DFT results

Ag2Fe3HfAs4 (No. 11)
functional: r2SCAN+rVV10
ρ_calc: 8.45 g/cm^3
decomposition energy (negative if stable): 122 meV/atom
atomisation energy per atom: 4.20 eV atom⁻¹
DOS at the Fermi level: 0.46 per eV per atom

SnCu2PS4F (No. 36)
functional: r2SCAN+rVV10
ρ_calc: 4.34 g/cm^3
decomposition energy (negative if stable): 56 meV/atom
atomisation energy per atom: 3.85 eV atom⁻¹

ZnV4Si3 (No. 139)
functional: r2SCAN meta-GGA
mean atomic volume: 12.9 Å3/atom

V3Zr3C (100) surface (No. 227)
functional: GGA-PBEsol
workfunction: 3.74 eV

Sn3Ba3N4 (No. 5), non-spin-polarized
functional: r2SCAN meta-GGA
ρ_calc: 5.69 g/cm^3
atomisation energy per atom: 3.98 eV atom⁻¹
DOS at the Fermi level: 0.031 per eV per atom

Ga6FeLa (No. 123)
functional: r2SCAN meta-GGA
shear modulus of elasticity: 30 GPa
Young's modulus (Y): 80 GPa

LuFe3 (R-3m)
functional: r2SCAN meta-GGA
shear modulus of elasticity: 59 GPa
Young's modulus (Y): 152 GPa

TiHfLa3LiO9 (10-3) surface (No. 14)
functional: r2SCAN meta-GGA
E_surf: 1.24 J m-2

WNi2O5 (No. 2)
functional: r2SCAN+U
mean atomic volume: 10.8 Å3/atom

CdFe3Ba2As4 (No. 129)
functional: GGA-PBEsol
bulk modulus B: 76 GPa

CoSbO3 (No. 7)
functional: r2SCAN+U+rVV10
net magnetization: 0.00 Bohr magnetons per atom

InPtTb (No. 189)
functional: r2SCAN meta-GGA
bulk modulus B: 111 GPa

SnCd3 (No. 221)
functional: r2SCAN meta-GGA
formation energy per atom: 0.10 eV atom⁻¹

HfTi7 (P-6m2), (11-20) surface
functional: r2SCAN meta-GGA
E_surf: 2.00 J m-2

Ga3PtZr4 (No. 38)
functional: r2SCAN meta-GGA
shear modulus of elasticity: 61 GPa
Young's modulus (Y): 159 GPa

MnWO4 (I41md)
functional: r2SCAN+U
ρ_calc: 7.16 g/cm^3
decomposition energy (negative if stable): 95 meV/atom
experimental value: MnWO4 (huebnerite, P2/c): density = 7.18 g/cm³